We ran r2SCAN on LaNiCuGa in R3m (-3% uniaxial strain along [1-100]) (remark: without LO-TO splitting) and found that its maximum zone-center phonon frequency (no LO-TO splitting) is 254 cm⁻¹.